Measurements on Co1 F2 (P42/mnm) find a Curie-Weiss temperature of -53 K.
Task: estimate the r2SCAN+U fit to orders result for Co1 F2 (space group P-31m) (transition: Curie).
Answer: mean-field TC from exchange constants fitted to the energies of magnetic configurations 85 K, Weiss temperature θ from a fit to spin-configuration energies -50 K, magnon bandwidth from energy mapping 18 meV and spin-wave stiffness D from energy mapping 92 meV Å²

Q: What does r2SCAN+U fit to orders give for Cu2MgO4 (space group Fd-3m) (transition: Curie)?
A: The mean-field TC from exchange constants fitted to the energies of magnetic configurations is 339 K and the Weiss temperature θ from a fit to spin-configuration energies is 337 K.